Simulation summary

r²SCAN run on chromium diboride (P63/mmc, hexagonal) finished: enthalpy of formation = -0.18 eV per atom; vs observed: CrB2 (P6/mmm): formation enthalpy -130 kJ/mol, or -0.449 eV/atom (298 K)
r2SCAN+rVV10 run on cobalt gold telluride (CoAu2Te5) (P-1, triclinic) (remark: the magnetic order is undecided) finished: net magnetic moment μ = 0.06 μB per atom
r2SCAN+U run on iron molybdenum fluoride (FeMoF6) (P2/c, monoclinic), (110) face finished: surface energy per unit area = 0.62 J/m²
r2SCAN+rVV10 run on magnesium tin molybdenum selenide (Mg2SnMoSe6) (P21/m, monoclinic) finished: enthalpy of formation = -0.86 eV per atom
r2SCAN+rVV10 run on potassium sodium titanium fluoride (KNaTiF6) (Pna21, orthorhombic) finished: mean atomic volume = 14.6 Å³/atom
r²SCAN run on ZrCuIn intermetallic (F-43m, cubic) finished: relative energy of the ZrBeSi-type structure = 49 meV atom⁻¹
r²SCAN run on Ni9Sn intermetallic (Cmmm, orthorhombic) (remark: the magnetic order is undecided) finished: net magnetic moment μ = 0.52 μB per atom
r2SCAN+U run on zinc iron oxide (Zn11Fe2O14) (R3m, rhombohedral) finished: modulus of rigidity = 47 GPa, modulus of elasticity = 128 GPa